DFT results

initially clean bixbyite In₂O₃(111) with 6.8 O atoms per nm² each replaced by 2 F, 1.78 nm² cell by r2SCAN+rVV10 (remark: a rebuilt layer, which a real surface needn't reach; from a provisional projection) → arithmetic mean of the F-In ICOHP over added F atoms bonded to 2 In -3.38 eV, avg. F-In bond order from ICOBI, added F on 2 In 0.33